Calculated properties

ScGaAlN3 in P3m1 by DFT-PBEsol => Θ_D (elastic) 807.2 K
Mg5ZnO6 in No. 12, +1% (001) biaxial strain by DFT-PBE => effective mass of electrons 0.31 m0
PbZnSe2 in No. 156, external pressure of 1 GPa by DFT-PBEsol => calculated energy gap 0.44 eV
Li2AgBr3 in C2/m by DFT-PBEsol (remark: doubtful: it includes the strain energy of another functional's geometry) => enthalpy of formation -1.22 eV per atom
Fe2Co3Ni3 in No. 47, uniaxial strain ε = +1.2% along [100] by DFT-PBE => unit-cell parameter a 3.569 Å, b lattice parameter 3.554 Å, length of lattice vector c 6.996 Å, density 8.693 g/cm^3, mean nearest-neighbor separation 2.485 Å, minimum distance from Fe to its nearest neighbors 2.486 Å
hexagonal Ge2Sb2Te5 in P-3m1, +0.5% uniaxial strain along [1-100] by rev-vdW-DF2 => mean transverse strain ε_trans -0.130 %
ordered CdS0.625Se0.375 in No. 156 by PET-OMat-S (machine-learned potential) => enthalpy of formation -0.63 eV per atom
CoNiB2 in No. 31, uniaxial strain ε = -1.5% along [100] by DFT (LDA) => density of states N(E) averaged over approximately E_F ± 0.2 eV 0.452 states/eV per atom